Formula, Space group, System, Functional, Remark, Result
B-Ta2O5, -, Pb-on-Ta substitution (Pb(Ta)), r²SCAN, -, "shortest Pb–O bond length, q = +1 2.02 Å; displacement of Pb from the lattice site in charge state +1 0.31 Å; shortest Pb–O bond length, q = 0 2.08 Å; displacement of Pb from the lattice site in charge state 0 0.08 Å; shortest Pb–O bond length, q = -1 2.05 Å; displacement of Pb from the lattice site in charge state -1 0.02 Å"
monoclinic HfO2, "P2_1/c, no. 14", Pb-on-Hf substitution (Pb(Hf)), r²SCAN, this charge state isn't settled, "shortest Pb–O bond length, q = +2 2.10 Å; displacement of Pb from the lattice site in charge state +2 0.20 Å; shortest Pb–O bond length, q = +1 2.11 Å; displacement of Pb from the lattice site in charge state +1 0.10 Å"
rutile SnO2, "P4_2/mnm, no. 136", Pb-on-Sn substitution (Pb(Sn)), DD-RSH-CAM, this charge state isn't settled, "shortest Pb–O bond length, q = +2 2.02 Å; displacement of Pb from the lattice site in charge state +2 0.37 Å; shortest Pb–O bond length, q = +1 2.05 Å; displacement of Pb from the lattice site in charge state +1 0.17 Å; shortest Pb–O bond length, q = 0 2.12 Å; displacement of Pb from the lattice site in charge state 0 0.00 Å"
inverse spinel Zn2SnO4, "P4_122, no. 91", "Pb-on-Zn substitution (Pb(Zn)), 4c site, 4-fold coordinated by oxygen, average site–O distance 1.99 Å", r²SCAN, -, "shortest Pb–O bond length, q = +2 2.06 Å; displacement of Pb from the lattice site in charge state +2 0.02 Å; shortest Pb–O bond length, q = +1 2.15 Å; displacement of Pb from the lattice site in charge state +1 0.03 Å; shortest Pb–O bond length, q = 0 2.24 Å; displacement of Pb from the lattice site in charge state 0 0.03 Å"
sinoite (Si2ON2), -, Pb-on-Si substitution (Pb(Si)), DD-RSH-CAM, -, "shortest Pb–O bond length, q = +4 2.11 Å; displacement of Pb from the lattice site in charge state +4 2.69 Å; shortest Pb–O bond length, q = +1 1.95 Å; displacement of Pb from the lattice site in charge state +1 0.39 Å; shortest Pb–O bond length, q = 0 1.96 Å; displacement of Pb from the lattice site in charge state 0 0.18 Å"
monoclinic O3 W1, "P2_1/c, no. 14", Pb-on-W substitution (Pb(W)), HSE, this charge state isn't settled, "shortest Pb–O bond length, q = +2 2.00 Å; displacement of Pb from the lattice site in charge state +2 0.42 Å; shortest Pb–O bond length, q = -2 2.04 Å; displacement of Pb from the lattice site in charge state -2 0.08 Å; shortest Pb–O bond length, q = -3 2.03 Å; displacement of Pb from the lattice site in charge state -3 0.11 Å"